DFT results

HSE06 gives intermetallic LaYMn2Al6 (Fm-3m, no. 225) a calculated electronic band gap of 0.0 eV.

r²SCAN predicts that the uranium copper phosphide UCu2P2 (P-3m1, no. 164) (+1.5% biaxial strain in the (10-10) plane) has a calculated electronic band gap of 0.0 eV.

DD-RSH-CAM gives C2H10N2O5 (P21212) a calculated electronic band gap of 8.3 eV.

r²SCAN gives intermetallic HfPdAu (I4mm, no. 107) (on the lattice of HfPdCu) a calculated electronic band gap of 0.0 eV.

LDA gives intermetallic Au2Ag3NiIn2 (Amm2, no. 38) a calculated electronic band gap of 0.0 eV.

HSE06 predicts that the niobium chromium nitride Nb5CrN6 (C2/m, no. 12) (remark: not the ground state) has a calculated electronic band gap of 0.0 eV.

HSE06 predicts that OsAl2B2 (P4/mbm) has a calculated electronic band gap of 0.0 eV.

PBEsol predicts that Sr3Cr2N8 (R-3m) has a calculated electronic band gap of 0.0 eV.

PBEsol+DMFT predicts that NiB2SiO6 (R-3, no. 148) has a calculated electronic band gap of 6.2 eV.

WC gives CaCu4SbAs (Cmmm, no. 65) a calculated electronic band gap of 0.0 eV.

LDA predicts that RbCuMnTe2 (I-4m2) (+1.2% uniaxial strain along [001]) (remark: doubtful: the gap is so narrow that the bands may be crossed or inverted) has a calculated electronic band gap of 0.1 eV.

HISS gives C12H24N2S2 (P-1, no. 2) (at 3 GPa) a calculated electronic band gap of 3.2 eV.

r2SCAN+SOC predicts that intermetallic LaZr2Pb (Cmcm, no. 63) (on the lattice of LaZr2Sn) has a calculated electronic band gap of 0.0 eV.

HISS predicts that Cd2SeO (P-4m2) has a calculated electronic band gap of 1.3 eV.

LDA gives C4H10F4SnS2 (P21/c, no. 14) a calculated electronic band gap of 4.0 eV.

TPSS predicts that BaPdO3 (P63/mmc) has a calculated electronic band gap of 1.5 eV.